r2SCAN+rVV10 gives HfRb₃SbS₂ (Cm, no. 8) a formation energy per atom of -1.14 eV atom⁻¹.

PBEsol predicts that TiCaOF₄ (Cc, no. 9) has a formation energy per atom of -3.58 eV atom⁻¹.

PBEsol gives NH4LiCl2 (Pna21) a formation energy per atom of -0.99 eV atom⁻¹.

r2SCAN predicts that TaHS (R-3m) has a formation energy per atom of -0.68 eV atom⁻¹.

r2SCAN predicts that ThGa₂SrO₆ (R3, no. 146) has a formation energy per atom of -2.88 eV atom⁻¹.

r2SCAN predicts that SnAuCa (F4̄3m, no. 216) has a formation energy per atom of -0.71 eV atom⁻¹.

r2SCAN+rVV10 predicts that Ca₂TlAsTe₄ (Cmmm, no. 65) has a formation energy per atom of -1.00 eV atom⁻¹.

r2SCAN predicts that Sm₃SbO₇ (Cmcm, no. 63) has a formation energy per atom of -3.17 eV atom⁻¹.

r2SCAN+rVV10 gives Ge₂TeSe (R3m, no. 160) a formation energy per atom of -0.14 eV atom⁻¹.

r2SCAN+U gives KLi3F4 (P4mm) (no spin) a formation energy per atom of -3.00 eV atom⁻¹.

r2SCAN gives AlRu₂Mg₂ (I4/mmm, no. 139) a formation energy per atom of -0.24 eV atom⁻¹.

r2SCAN+rVV10 predicts that TlCsTeS₂ (Cmc2₁, no. 36) has a formation energy per atom of -0.65 eV atom⁻¹.

r2SCAN predicts that Be₃Cu₂Os (P3̄m1, no. 164) has a formation energy per atom of -0.11 eV atom⁻¹.

r2SCAN+rVV10 predicts that Be₃Cu (Fm3̄m, no. 225) has a formation energy per atom of -0.06 eV atom⁻¹.

r2SCAN+rVV10 predicts that Ba3SiS (Pnma) has a formation energy per atom of -1.20 eV atom⁻¹.

r2SCAN gives BiPtZr (F4̄3m, no. 216) a formation energy per atom of -0.62 eV atom⁻¹.